crystal  symmetry  system  functional  remark  result
V₂ZrTe₄  No. 12  -  AM05  doubtful: it includes the strain energy of another functional's geometry  formation energy -0.4 eV atom⁻¹
LaHgGa  P63/mmc  -  OFR2  doubtful: it includes the strain energy of another functional's geometry  formation energy -0.6 eV atom⁻¹
ordered BaCd₀.₅Zn₀.₅OS  No. 156  -  rVV10  -  computed Eg (direct) 1.842 eV
SnAg₂MgSe₄  No. 121  (110) in-plane biaxial strain of +0.75%  AM05  doubtful: the gap is so narrow that the bands may be crossed or inverted  computed Eg (direct) 0.096 eV
LaCrC2  Amm2  spins parallel  DFT (PBEsol)  -  average volume per atom 14 A^3/atom
LiK₂P  No. 63  -  r2SCAN meta-GGA  -  average volume per atom 28 A^3/atom
PtHf₂S₆  No. 164  -  r2SCAN+rVV10  -  computed Eg (direct) 1.662 eV
W₂TaHfSi₄C₈  No. 8  -  r2SCAN meta-GGA  -  average volume per atom 12 A^3/atom
ZnPdNiLa₂  No. 44  -  HSE06 hybrid DFT  -  electronic DOS in a window of about ±0.2 eV centered on the Fermi energy 0.528 states/eV per atom
NaTbS2  R-3m  -  HSE06 hybrid DFT  -  net magnetic moment μ 1.5 Bohr magnetons per atom
Ni₅Fe₃  No. 123  -  DFT (PBEsol)  -  electronic DOS in a window of about ±0.2 eV centered on the Fermi energy 0.781 states/eV per atom; spin polarization ratio near the Fermi energy -44.44 %; max. atomic spin moment ms 2.536 μ_B
PtCoFe₁₄  No. 139  -  MACE-MPA-0 (machine-learned potential)  -  isotropic shear modulus μ (Hill approximation) 88.92 GPa; Young's modulus (Voigt–Reuss–Hill average) 232.9 GPa; elastic stiffness coefficient c11 273.7 GPa; elastic stiffness coefficient c12 166.7 GPa; elastic stiffness coefficient c13 169.3 GPa; elastic stiffness coefficient c33 276.3 GPa